Calculated properties

Crystal, Space group, Functional, Result
Ba2SnF8, C2/m, r2SCAN meta-GGA, 46 component of the elastic stiffness tensor in Voigt notation 6.7 GPa
BaYFe₂O₅ (barium yttrium iron oxide), "Pmma, No. 51", r2SCAN+U, 11 component of the elastic stiffness tensor in Voigt notation 240 GPa; 12 component of the elastic stiffness tensor in Voigt notation 161 GPa; 13 component of the elastic stiffness tensor in Voigt notation 68.9 GPa; 22 component of the elastic stiffness tensor in Voigt notation 263 GPa; 23 component of the elastic stiffness tensor in Voigt notation 71.4 GPa; 33 component of the elastic stiffness tensor in Voigt notation 200 GPa
alpha-potassium ditelluride, -, r2SCAN+rVV10, 11 component of the elastic stiffness tensor in Voigt notation 25.8 GPa; 12 component of the elastic stiffness tensor in Voigt notation 14.1 GPa; 13 component of the elastic stiffness tensor in Voigt notation 7.8 GPa; 33 component of the elastic stiffness tensor in Voigt notation 30.3 GPa; 44 component of the elastic stiffness tensor in Voigt notation 8.8 GPa
Hf₂VTe₄ (hafnium vanadium telluride), "C2/m, No. 12", r2SCAN+rVV10, 46 component of the elastic stiffness tensor in Voigt notation 10.9 GPa
La₃Mg intermetallic, "P4/mmm, No. 123", r2SCAN meta-GGA, 11 component of the elastic stiffness tensor in Voigt notation 46.5 GPa; 12 component of the elastic stiffness tensor in Voigt notation 7.2 GPa; 13 component of the elastic stiffness tensor in Voigt notation 24.7 GPa; 33 component of the elastic stiffness tensor in Voigt notation 36.1 GPa; 44 component of the elastic stiffness tensor in Voigt notation 27.9 GPa; 66 component of the elastic stiffness tensor in Voigt notation 18.1 GPa
HfTi₃ intermetallic, "Pmmn, No. 59", r2SCAN meta-GGA, 11 component of the elastic stiffness tensor in Voigt notation 194 GPa; 12 component of the elastic stiffness tensor in Voigt notation 73.9 GPa; 13 component of the elastic stiffness tensor in Voigt notation 76.6 GPa; 22 component of the elastic stiffness tensor in Voigt notation 191 GPa; 23 component of the elastic stiffness tensor in Voigt notation 79.7 GPa; 33 component of the elastic stiffness tensor in Voigt notation 184 GPa
CuNb(PO4)2, P21/m, r2SCAN meta-GGA, 11 component of the elastic stiffness tensor in Voigt notation 96.4 GPa; 12 component of the elastic stiffness tensor in Voigt notation -6.0 GPa; 13 component of the elastic stiffness tensor in Voigt notation 36.1 GPa; 22 component of the elastic stiffness tensor in Voigt notation 120 GPa; 23 component of the elastic stiffness tensor in Voigt notation -6.3 GPa; 33 component of the elastic stiffness tensor in Voigt notation 92.8 GPa
TeSe, "P1, No. 1", r2SCAN+rVV10, 24 component of the elastic stiffness tensor in Voigt notation -8.4 GPa; 25 component of the elastic stiffness tensor in Voigt notation -0.5 GPa; 26 component of the elastic stiffness tensor in Voigt notation -0.1 GPa; 34 component of the elastic stiffness tensor in Voigt notation -2.4 GPa; 35 component of the elastic stiffness tensor in Voigt notation -1.1 GPa; 36 component of the elastic stiffness tensor in Voigt notation -0.7 GPa